Calculated properties

- AlNaSi (space group P4/nmm): r2SCAN shear modulus G 28 GPa, Young's modulus (Y) 69 GPa
- V3Th2AgO12 (space group I41/amd): r2SCAN volume 14 Å3/atom
- CuMnSe2 (space group I-42d): the study of a magnetic slab (r2SCAN) bulk-to-surface increase in magnetic moment Δμ of the most strongly magnetic species -0.15 μ_B
- Nb2S3 (space group Pc): r2SCAN volume 18 Å3/atom
- Co5Mo6Si2 (space group C2/m): r2SCAN total magnetic moment per atom 0.0 μB per atom
- In2Zn8O11 (space group Immm): DD-r2SCANH with spin-orbit coupling theoretical energy gap 3.0 eV
- gallium oxychloride (space group Pca21): r2SCAN vertical energy gap from the conduction band edge to the next band up 3.13 eV, minimum splitting between the top two valence bands near the VBM 0.01 eV, mh* along the lightest direction 2.10 m₀, mh* along the heaviest direction 11.47 m₀, energy separation between the VBM and the opposite-spin valence band edge 0.00 eV, vertical energy spacing from the valence band edge to the next band below 0.13 eV
- PbNa2S2 (space group C2/c): HSE06 theoretical energy gap 2.6 eV
- orthorhombic strontium hafnate (space group Pnma), (100) face: the study of adsorption in HSE06+D4 (starting from r2SCAN's structures) E_ads(F) from HSE06+D4 0.25 eV
- NiAuAl (space group P4/nmm): r2SCAN+rVV10 total magnetic moment per atom 0.0 μB per atom
- Ba3IF5 (space group P4/nmm): r2SCAN shear modulus G 18 GPa, Young's modulus (Y) 45 GPa
- calcium pyrotantalate (space group Fd-3m): r2SCAN+rVV10 incompressibility 166 GPa
- magnesium indium sulfide (space group Fd-3m): r2SCAN+rVV10 ρ 4.08 g/cm3, ΔE vs. competing phases -10 meV/atom, cohesive energy of the solid 3.82 eV per atom [measured: density 4.132 g/cm³ (spinel, X-ray density)]
- silver antimony selenide (space group R-3m): r2SCAN+rVV10 elongation of the equilibrium crystal habit 1.07, flatness of the equilibrium crystal habit 1, dominant facet family's share of the equilibrium crystal shape (ECS) area 50 %, area-averaged γ of the equilibrium crystal shape (ECS) 0.42 J/m², E_f of a 5 nm nanoparticle -0.140 eV per atom, Wadell sphericity of the Wulff polyhedron 0.93
- ScZrCo2Si2 (space group P-62m): r2SCAN incompressibility 143 GPa
- Al2In2PtPd7 (space group Pm): r2SCAN+rVV10 total magnetic moment per atom 0.0 μB per atom
- ScSr2AsO6 (space group Fm-3m): r2SCAN incompressibility 172 GPa
- ZnPd5Se (space group P4/mmm): r2SCAN elongation of the equilibrium crystal habit 1, flatness of the equilibrium crystal habit 1.21, area-averaged γ of the equilibrium crystal shape (ECS) 1.15 J/m², E_f of a 5 nm nanoparticle -0.199 eV per atom, Wadell sphericity of the Wulff polyhedron 0.94, relative area of the {001} form in the equilibrium morphology 17 %
- BeSrBa2O4 (space group P21/c): r2SCAN+rVV10 ρ 5.53 g/cm3, ΔE vs. competing phases 22 meV/atom, cohesive energy of the solid 5.66 eV per atom
- BaCaMg4N4 (space group P-3m1): DD-r2SCANH with spin-orbit coupling DD-r2SCANH minimum direct gap minus fundamental gap 0.34 eV
- GePoO4 (space group I41/amd): r2SCAN total magnetic moment per atom 0.0 μB per atom
- Ru4YBaAs4 (space group P4/mmm): r2SCAN total magnetic moment per atom 0.0 μB per atom
- CrCaO3 (space group Pnma): r2SCAN total magnetic moment per atom 0.0 μB per atom
- Cu3AgO4 (space group P-6m2): r2SCAN site magnetic moment (max.) 0.96 μ_B, magnetic polarization J 0.00 T, min(E_non-FM) − EFM -12 meV per magnetic atom